First-principles data

Within optB88-vdW, P substituting for N in Nb2WCN2 in P-6m2 (1 in 8) is found to have a DOS near E_F (about ±0.4 eV) of 0.265 states/eV per atom.
Within HSE06, the (001) surface of LuNbO4 in C2/m (20.2 Å film) is found to have a calculated energy band gap of 4.50 eV.
A 2D slab of CoTeBr in C2/m (1 layer) was studied in rVV10, where its enthalpy of formation equals -0.28 eV/atom.
A zinc-on-indium substitution (Zn_In) (next to 1 In and 11 Pd) in In3Pd13 in Amm2 (1 in 6) was studied in BEEF-vdW (remark: doubtful: it includes the strain energy of another functional's geometry), where its ΔE_sub equals 0.42 eV.